Calculated properties

crystal, space group, case, method, remark, result
amorphous SiO2 with 4.1 OH/nm², -, "reaction O-H* + Hf(NMe2)4 → O-Hf(NMe2)3* + HNMe2 (Hf(NMe2)4 = tetrakis(dimethylamido)hafnium) at a full inhibitor layer of tris(dimethylamino)(methyl)silane (bound by SiMe(NMe2)3 + H* → SiC5H15N2* + C2H7N; 1.4 per nm²), 1.45 nm² periodic slab model", r2SCAN+rVV10, one patch of a glass that a learned potential made; the slab has a lower form, Bader charge on the reacting O atom in the transition state -1.58 e; Bader charge on the reacting H atom in the transition state 0.50 e; Bader charge on the reacting Hf atom in the transition state 2.40 e; Bader charge on the reacting N atom in the transition state -1.23 e
O-decorated (21-31) twin boundary of hcp-Ru, -, "solute in interstitial positions, 1.07 per nm² of boundary area", PBEsol + Landauer transport, the same calculation in r2SCAN missed its lab check on pure metals' clean boundaries; may not be converged, additional specific resistance due to the solute 0.053 fΩ m²; Sharvin-corrected specific resistance 0.820 fΩ m²; average electron reflection coefficient 55.3 %; Landauer G/A 0.6745 ×10¹⁵ S/m²
W at the Σ5 (001) twist grain boundary in fcc Rh, -, "substituting on the most open Rh site, one solute atom per 0.72 nm²", r2SCAN meta-GGA, this method missed its lab check, segregation energy relative to a substitutional site in bulk Rh (negative = favorable segregation) 0.38 eV
rutile TiO2/SnO2 (110) superlattice, -, "period of 1 + 1 cation planes, relaxed to zero stress", DFT (PBEsol), not checked against measurements, relative energy vs. 0.5 rutile TiO2 + 0.5 rutile SnO2 89.5 meV per formula unit
alpha-GaN, -, "Li_Ga–v_N pair, total magnetic moment 0 μB for q = +1 and 1 μB for q = 0", HSE06 hybrid DFT, "one charge is never the lowest (negative U); such barriers missed their lab check, and real ones can be far lower", "classical electron capture barrier at charge +1 from the configuration coordinate diagram 0.15 eV; Marcus barrier for conduction-band electron capture by the +1 charge state 0.17 eV; height of the crossing point above the initial-state minimum in the configuration coordinate diagram, hole capture at q = 0 0.07 eV; Eb (Marcus), hole capture, q = 0 0.04 eV"
an isolated pair of neutral Ti and Te atoms, -, "lowest electronic state found, head-on collision, by centre-of-mass energy", scalar-relativistic ωB97M-V, not checked against measurements, distance of closest approach at 1000 eV 0.611 Å; distance of closest approach at 3000 eV 0.4254 Å
bare amorphous HfO2, -, "reaction HfCl4 → HfCl3* + Cl* (dissociative adsorption), 1.19 nm² cell", r2SCAN+rVV10, one patch of a glass that a learned potential made; charges from the smooth valence density, total Bader charge of the atoms that came from the gas (at the transition state) -0.10 e; total Bader charge of the atoms that came from the gas (with the products adsorbed) -0.12 e
3C-SiC, F-43m, "v_Si–H_i pair, 3C polytype, charge 0, spin 3/2, about C3v symmetry, nucleus: C with 3 Si at 1.85 Å, with the most spin, mean of 3 alike", HSE06 hybrid DFT, a state with opposed spins is lower; not HSE06's ground state, A_iso(¹³C) 33.4 MHz; axial component b of the carbon-13 hyperfine tensor (A∥ = a + 2b) 21.4 MHz; spin density integrated over the atom's Voronoi cell 0.737 electrons; local s-channel spin population (PAW-sphere projection) 0.027 electrons; net p-electron spin within the atom's projector augmented-wave sphere 0.364 electrons